Calculated properties

Crystal, Space group, System, Method, Remark, Result
amorphous Ga-Zn oxide (Ga:Zn = 5:1), -, "Ga atom (neighbours O at 1.78, 1.86, 1.89 and 1.95 Å; nearest metal Zn at 3.11 Å; 4.55 Å from the defect) at an O vacancy (charge +1; the missing O was bonded to 3 Ga; nearest metals Ga at 1.5 Å, Ga at 1.7 Å, Ga at 3.0 Å, Ga at 3.2 Å and Ga at 3.6 Å)", HSE06 on r2SCAN geometries, not checked against measurements; a learned potential made the glass; this method's Ga and In couplings were 30 to 70% too small in two measured radicals; the isotropic part lacks core polarization; this form is never the stable one in HSE06, isotropic ⁶⁹Ga hyperfine coupling 23.6 MHz; principal ⁶⁹Ga hyperfine value (smallest in size) 21.7 MHz; principal ⁶⁹Ga hyperfine value (middle in size) 21.8 MHz; principal ⁶⁹Ga hyperfine value (largest in size) 27.3 MHz
4H-SiC, P63mc, "Al on C's site, on the hexagonal site of C, net spin 2 μB at charge +1 and 1 μB at charge 0", HSE06, the same atoms are lower as another defect; the spin is unsure, transition level above valence band (+1/0) 1.34 eV; transition level below conduction band (+1/0) 1.80 eV
perovskite BaTiO3 with 6 Ba replaced by Pb in a supercell of 8 formula units, -, a single unstressed quasi-random cell, PBEsol, not checked against measurements, energy relative to 0.25 perovskite BaTiO3 + 0.75 perovskite PbTiO3 12.5 meV per formula unit
amorphous indium zinc oxide with an atomic In:Zn ratio of 1:5, -, "Zn atom (bonded to 4 O; 2.72 Å from the defect) at an O vacancy holding one H (charge +1; as H on metal; the missing O was bonded to 1 In and 3 Zn; nearest metals Zn at 2.0 Å, Zn at 2.2 Å, In at 2.6 Å, Zn at 2.7 Å and Zn at 3.2 Å)", LAK on r2SCAN geometries, such values missed their lab check; a learned potential made the glass, quadrupole coupling C_Q of ⁶⁷Zn 37.4 MHz
amorphous indium gallium oxide with an atomic In:Ga ratio of 3:1, -, "O atom (bonded to 1 In and 2 Ga; 2.91 Å from the defect) at an O vacancy with one H 2.3 Å away (charge -1; as H on metal; the missing O was bonded to 4 In; the metals nearest to the vacant site are Ga at 1.6 Å, In at 2.2 Å, In at 2.3 Å, In at 2.6 Å and In at 3.7 Å)", LAK on r2SCAN geometries, "such values missed their lab check; a learned potential made the glass; it may ionize in a larger cell; metals trap two of the electrons, and in HSE06 such forms are almost never as stable as charge +1", quadrupole coupling C_Q of ¹⁷O 4.24 MHz
Re (rhenium), P6_3/mmc, "free-standing (10-11) slab, 0.42 nm thick,, 4 atomic layers, both surfaces Re-terminated and cleaved 0.35 Å above the next layer, T = 300 K, transport along [11-2-3]", PBEsol + non-self-consistent spin-orbit coupling on rescaled r2SCAN geometries, not checked against measurements; very sensitive to the Fermi level, ballistic conductance per width 3.06 G₀/nm; ballistic conductance per cross-sectional area 0.565 ×10¹⁵ S/m²; ratio to the bulk's ballistic conductance per area 0.572; ratio to the bulk's conductivity (at the same constant relaxation time) 0.193
"H-saturated Si(100)-2×1 (two H per dimer, one on each Si)", -, "reaction Si-H* + ZrI4 → Si-ZrI3* + HI (ligand exchange on a hydrogen-ended surface), computational cell spanning 1.18 nm^2", transition-state theory on HSE06-D3(BJ)//r2SCAN+rVV10 with a ωB97M-V cluster correction, not checked against measurements, "log10 of the rate constant of crossing the barrier in s⁻¹ (from the adsorbed state, 300 °C) -3.5; log10 of the rate constant of crossing the barrier in s⁻¹ (from the adsorbed state, 400 °C) -1.2"
wurtzite aluminum nitride, P6_3mc, "H-Be pair (H_{i}–Be_{Al}), charge -1, spin 1/2, about Cs symmetry, nucleus: Al with 4 N at 1.90 to 1.92 Å and 1 H at 2.05 Å, 2.05 Å from the atom with the most spin", HSE06, "this charge is never the stable one; the sign means little, as η is near 1", quadrupole coupling eQVzz/h of ²⁷Al -1.83 MHz; field-gradient asymmetry η 0.99
rutile GeO2, P42/mnm, "As on Ge's site next to a vacancy of Ge, charge -2, spin 1/2, about C1 symmetry, nucleus: O with 2 Ge at 1.77 Å, 2.79 Å from the atom with the most spin", r2SCAN on HSE06 geometries, in a test radical the isotropic part was over 25% off the all-electron value, isotropic ¹⁷O hyperfine coupling a -10.4 MHz; axial ¹⁷O hyperfine coupling b (A∥ = a + 2b) -6.10 MHz
amorphous SiOCN with 11 at.% H (Si40O40N18C10H14 model), -, "reaction Si-C + HCl → Si-Cl + H-C of one molecule with one Si-C bond, at one 2.02 Å bond picked as typical, with the attacked Si bonded to 2 O and 2 C, and the leaving C to 4 Si at angles of 100°, 110° and 122° to the bond, at the transition state", r2SCAN+rVV10, the glass is a bond-switching model; other bonds change too; the highest of 2 saddles, imaginary wavenumber with the rest of the glass held still 236 cm-1; distance from the attacked Si to the leaving C 3.76 Å; distance from the attacked Si to the molecule's Cl 2.27 Å; distance from the molecule's Cl to the transferred H 3.07 Å; distance from the leaving C to the transferred H 2.20 Å
"aqueous MoO2(OH)-OMoO2OH + F⁻ reaction (Mo–O cleavage, MoO3 cluster model)", -, "6 additional explicit water molecules, 1 M etchant, pathway in which the metal first binds the incoming group", ωB97M-V/SMD//B3LYP-D4, "this method missed its lab check; no saddle was found, so a constrained structure stands in for it; includes the metal's uptake of water; the metal may hold too few waters; forms with a further bridge, which can be much lower, were left out", electronic energy of the second transition state relative to the separated reactants (Mo-O breaks) -86.9 kJ/mol
"thermal ALD of TiN on N/Ti-terminated TiN(100) from Ti(C6H6)2, then (CH3)2NNH2", -, "doses: 10 Pa for 2 s then 100 Pa for 10 s, with 5 s purges", a mean-field microkinetic model on optB88-vdW//rev-vdW-DF2 (worse than guessing on published processes), "this model missed its lab check; the model lacks some of a nitride's states, so a lack of growth may be false; growth from the precursor alone may be false; the model has no sink for the precursor's carbon, so any that stays limits growth; self-limited growth", net N growth per cycle (300 °C) 0.16 atoms/nm²; net Ti growth per cycle (300 °C) 0.16 atoms/nm²; net N growth per cycle (400 °C) 1.1 atoms/nm²; net Ti growth per cycle (400 °C) 1.1 atoms/nm²
bare (111)-oriented rhodium surface, -, "C atom (in CH3; bonded to 3 H, and to 3 Rh of the surface) of the adsorbed product of the step Pt(MeCp)Me3 → Pt(MeCp)Me2* + Me*, adsorbed at an areal density of 1.01/nm²", r2SCAN+rVV10, the product may have lower forms, bond length C-H 1.12 Å; shortest bond length C-Rh (to the surface) 2.23 Å; longest bond length C-Rh (to the surface) 2.27 Å; height above the adsorbate-free surface's top heavy atom 1.7 Å
gaseous ZnCl2, -, name: zinc dichloride, PBE0-D3(BJ)//ωB97X-D3(BJ), "not checked against measurements; this method's vertical and adiabatic electronic energies are in an impossible order, so at least one is poor", adiabatic ionization energy 11.44 eV
rutile TiO2 with 1 Ti replaced by Y and 1 by P in a supercell of 16 formula units, -, "energetically preferred among sampled configurations, mechanically free, P1 structure", r2SCAN+rVV10, not checked against measurements; the rutile cell can't hold a distortion that may lower it, mean bond length of Ti 1.941 Å; shortest bond of Ti 1.727 Å; effective coordination number of Ti 5.5; largest displacement of Ti from its ideal site 0.27 Å; mean bond length of Y 2.218 Å; shortest bond of Y 2.156 Å
ZrN (zirconium nitride), Fm-3m, "relaxed [111] tensile loading at a fixed hydrostatic pressure of 4 GPa, with the pressurized crystal as the stress and strain reference", RPBE, past the first instability in r2SCAN, true tensile stress (at 22.5% tensile strain) 63.6 GPa; true tensile stress (at 25% tensile strain) 68.8 GPa; true tensile stress (at 27.5% tensile strain) 73.5 GPa; true tensile stress (at 30% tensile strain) 77.6 GPa; true tensile stress (at 32.5% tensile strain) 81.2 GPa; true tensile stress (at 35% tensile strain) 84.2 GPa
individual Mg atom on the (100) surface of Pt, -, -, RPBE, the same calculation in r2SCAN+rVV10 missed its lab check on metal adatoms, adsorption energy from the free atom (negative if bound) -3.250 eV
ordered ZnSe0.25S0.75, P-43m, "Sb-on-Zn substitution (Sb_{Zn}), ordered phase of the alloy", HSE06, -, zero phonon line (hole capture at charge 0) 2.12 eV; relaxation energy (hole capture at charge 0) 0.55 eV; mean phonon energy (hole capture at charge 0) 20 meV; lower bound on the Huang Rhys factor (hole capture at charge 0) 27.7; classical barrier to nonradiative capture (hole capture at charge 0) 1.11 eV; emission peak if radiative (hole capture at charge 0) 1.57 eV
Ga2O3 with an amorphous structure, -, "Ga atom (with a share of the trapped electrons; neighbours O at 1.94, 1.97, 2.01 and 2.04 Å; nearest metal Ga at 2.52 Å; 1.43 Å from the defect) at an O vacancy (charge 0; the missing O was bonded to 3 Ga; nearest metals Ga at 1.4 Å, Ga at 1.7 Å, Ga at 2.3 Å, Ga at 3.3 Å and Ga at 3.4 Å)", LAK ΔSCF on r2SCAN geometries, not checked against measurements; a learned potential made the glass; includes a lasting rearrangement of the glass, core-level Ga 2p binding-energy shift (relative to its element's mean in the defect-free film) -0.84 eV
amorphous In-Zn oxide (In:Zn = 5:1), -, "O atom (bonded to 3 In; 3.89 Å from the defect) at an O vacancy holding two H (charge 0; as two H on metals; the missing O was bonded to 3 In; nearest metals In at 2.0 Å, In at 2.3 Å, In at 2.5 Å, Zn at 2.9 Å and In at 3.4 Å)", LAK on r2SCAN geometries, such values missed their lab check; a learned potential made the glass, quadrupole coupling C_Q of ¹⁷O 4.89 MHz
elementary step Si3H8* → SiH3SiH2* + SiH3* on CoSi(100) (Co/Si termination) precovered with 3.4 CO per nm², -, periodic surface cell of 1.17 square nanometres, harmonic transition-state theory on optB88-vdW//rev-vdW-DF2, "the same calculation in rev-vdW-DF2 missed its lab check on clean surfaces' barriers; it may split as it lands; the barrier may be too low, as DFT didn't follow the whole path", log10 of the forward rate constant in s⁻¹ (200 °C) 7.1; log10 of the forward rate constant in s⁻¹ (300 °C) 8.2; log10 of the forward rate constant in s⁻¹ (400 °C) 8.9
monoclinic HfO2, P21/c, "S on O's site next to Sr on Hf's site, charge -1, spin 1/2, on the O site with 3 Hf at a mean 2.08 Å, about C1 symmetry, nucleus: O with 3 Hf at 2.09 to 2.15 Å, 2.56 Å from the atom with the most spin", PBEsol on HSE06 geometries, this charge is never the stable one, isotropic ¹⁷O hyperfine coupling a -8.14 MHz; axial ¹⁷O hyperfine coupling b (A∥ = a + 2b) -7.42 MHz; net spin on the atom (in its Voronoi cell) 0.048 electrons
gas-phase dissociative electron attachment e⁻ + Te(tBu)Cl → TeCl + tBu⁻, -, -, r2SCAN-D4//ωB97X-D3(BJ), not checked against measurements, thermochemical threshold energy at 0 K 2.05 eV
Al(CH3)Cl(ads) → Al(CH3)(ads) + Cl(ads) on RuAl(110) with mixed Al/Ru termination, -, -, harmonic transition-state theory on rev-vdW-DF2, this method missed its lab check on barriers, "log10 of the forward rate constant in s⁻¹ (200 °C) 11.5; log10 of the forward rate constant in s⁻¹ (300 °C) 11.7; log10 of the forward rate constant in s⁻¹ (400 °C) 11.8; log10 of the backward rate constant in s⁻¹ (300 °C, per site at unit coverages) 10.9"
reaction TaHCp2* → TaCp2* + H* on N-terminated ε-TaN(10-11), -, -, r2SCAN+rVV10//rev-vdW-DF2, "the same calculation in rev-vdW-DF2 missed its lab check; an adsorbate's ring lies on the surface, and has nearly left its metal", activation barrier from the adsorbed reactant 0.51 eV
the gas-phase abstraction Ir(EtCp)(CO)2 + Cl → Ir(cyclo[C(CH2CH2)CHCHCHCH])(CO)2 + HCl, -, -, PBE0-D3(BJ)//ωB97X-D3(BJ), the same calculation in ωB97M-V missed its lab check on activation energies; the saddle lies below the separated products, "activation enthalpy at 298 K (from separated reactants, doublet path) -35.4 kJ/mol"
Ni3Si (trinickel silicide), Pm-3m, "Br at a vacancy trap on the Ni sublattice, 11 Ni and 1 Si around Br, with one Si hop giving V_Si + Si_Ni", RPBE on rescaled r2SCAN geometries, "not checked against measurements; the small cell strains the interstitial, raising its energy", "binding energy of interstitial Br to the vacancy (positive if they attract, without zero-point energy) 3.94 eV; binding energy of interstitial Br to the vacancy (positive if they attract, with zero-point energy from r2SCAN) 3.95 eV"
surface reaction N2H4(ads) + I(ads) → NH2NH(ads) + HI(ads) on Mo(110) bearing 5.3 preadsorbed I per nm², -, periodic surface cell of 1.12 square nanometres, RPBE//rev-vdW-DF2, "the barrier may be too high, as the path starts above the reactants' lowest state", "reverse activation barrier from the separately adsorbed products 0.53 eV; energy of the transition state less that on the clean surface, both relative to the gas 1.03 eV"
zinc-blende GaAs, F-43m, "Si on As's site next to Si on As's site, charge 0, atom: Ga with 2 Si at 2.43 to 2.45 Å and 2 As at 2.45 Å, 2.4 Å from the defect", r²SCAN, the ground state's spin is unsure, Bader charge of Ga (ground state) 0.37 e
Cu (copper), Fm-3m, "atomic Br_ads on the (100) face, (9 -1 1) vicinal slab, no reconstruction, steps ∥ [011], terraces 11.4 Å across, 1 Br/7.6 Å of step, mid-terrace adsorption with 4-fold bonding to terrace Cu", PBEsol, -, height above the unrelaxed terrace 1.77 Å; shortest Br-Cu distance 2.53 Å
amorphous-phase SrTiO3, -, "reaction Ti-O + H2 → Ti-H + H-O of one molecule with one Ti-O bond, at one 1.8 Å bond picked as typical, with the attacked Ti bonded to 4 O, and the leaving O to 1 Ti and 4 Sr at angles of 83°, 86°, 106° and 120° to the bond, in the product", r2SCAN+rVV10, a learned potential made the glass; other bonds change too; reducing the cations instead may be far more favourable; the attacked bond doesn't fully break, Bader charge of the attacked Ti 2.16 e; Bader charge of the leaving O -1.35 e; Bader charge of the molecule's attacking H -0.60 e; Bader charge of the transferred H 0.59 e
Al3V (vanadium trialuminide), I4/mmm, "vacancy-O pair (v_{V}–O_{i}), D0_22 structure", LAK + defect scattering theory, "not checked against measurements; only the initial slope, as a whole at.% may add far less", residual resistivity in the dilute limit (averaged over directions) 156 μΩ cm per at.%